{"compound": "FePI", "space_group": "No. 31", "method": "GGA-PBEsol", "bulk modulus K [GPa]": 104}
{"compound": "WNb", "space_group": "No. 65", "method": "GGA-PBE", "bulk modulus K [GPa]": 235}
{"compound": "ordered In₀.₅GaAl₀.₅O₃", "space_group": "No. 146", "method": "MACE-MPA-0 (machine-learned potential)", "bulk modulus K [GPa]": 184}
{"compound": "ordered Mg₀.₇₅Hg₀.₂₅Se", "space_group": "No. 6", "method": "PET-OMat-S+D3(BJ) (machine-learned potential)", "bulk modulus K [GPa]": 49}
{"compound": "Cd₃S₂Te", "space_group": "No. 119", "method": "GGA-PBE", "bulk modulus K [GPa]": 46}
{"compound": "VFeP", "space_group": "No. 216", "method": "GGA-PBEsol", "bulk modulus K [GPa]": 232}
{"compound": "Ga₃P₂Bi", "space_group": "No. 119", "method": "PET-OMAD-S (machine-learned potential)", "bulk modulus K [GPa]": 62}
{"compound": "Li₂IrCd", "space_group": "No. 216", "method": "PET-OMAD-S (machine-learned potential)", "bulk modulus K [GPa]": 87}
{"compound": "marcasite ferrous disulfide", "method": "GGA-PBEsol", "bulk modulus K [GPa]": 174, "measured": "bulk modulus = 146.5 GPa (marcasite, 298 K, DAC XRD compression)"}
{"compound": "In₂GeHfO₇", "space_group": "No. 8", "method": "MACE-MPA-0+D3(BJ) (machine-learned potential)", "bulk modulus K [GPa]": 109}
{"compound": "Ag₂CaNI", "space_group": "No. 123", "method": "PET-MAD-S 1.6 (machine-learned potential)", "bulk modulus K [GPa]": 62}
{"compound": "LiAlW2O8", "space_group": "P2", "method": "PET-OMAD-S (machine-learned potential)", "bulk modulus K [GPa]": 142}
{"compound": "Li2TiWO6", "space_group": "R3", "method": "MACE-MPA-0 (machine-learned potential)", "bulk modulus K [GPa]": 103}
{"compound": "Fe2Co2Ni", "space_group": "I4mm", "method": "EAM (force field)", "bulk modulus K [GPa]": 165}
{"compound": "LiO₄I", "space_group": "No. 88", "method": "GGA-PBE", "bulk modulus K [GPa]": 14}
{"compound": "In₂AlP₂As", "space_group": "No. 156", "method": "GGA-PBE", "bulk modulus K [GPa]": 62}
{"compound": "ordered SnS₀.₅Se₀.₅", "space_group": "No. 166", "method": "SevenNet-0 (machine-learned potential)", "bulk modulus K [GPa]": 51}
{"compound": "Ir₄CoAl₃", "space_group": "No. 156", "method": "PET-OMat-S (machine-learned potential)", "bulk modulus K [GPa]": 219}
{"compound": "SnGe₄Pb", "space_group": "No. 4", "method": "MACE-MPA-0 (machine-learned potential)", "bulk modulus K [GPa]": 49}
{"compound": "Li2Pb", "space_group": "Fd-3m", "method": "PET-OMat-S (machine-learned potential)", "bulk modulus K [GPa]": 26}
{"compound": "In₅Sb₄Bi", "space_group": "No. 160", "method": "PET-OMAD-S+D3(BJ) (machine-learned potential)", "bulk modulus K [GPa]": 42}
{"compound": "vacancy-ordered double perovskite Cs2SnCl6", "space_group": "Fm-3m", "method": "DFT-LDA", "bulk modulus K [GPa]": 21}
{"compound": "PbSi₇C₈", "space_group": "No. 156", "method": "SevenNet-0 (machine-learned potential)", "bulk modulus K [GPa]": 176}
{"compound": "PbGe₇", "space_group": "No. 156", "method": "PET-MAD-S 1.6 (machine-learned potential)", "bulk modulus K [GPa]": 54}